First-principles data

## monoclinic HfO2 [P21/c], Sn on Hf's site next to interstitial Cu, charge +1
DFT (r2SCAN) results
avg. Bader charge (2 O sites, 3.1 Å from defect center): -1.32 e
Bader charge of one Hf atom 3.1 Å from the defect center: 2.65 e
Bader charge of one Hf atom 3.3 Å from the defect center: 2.62 e
Bader charge of one O atom 3.4 Å from the defect center: -1.37 e
Bader charge of one Hf atom 3.7 Å from the defect center: 2.62 e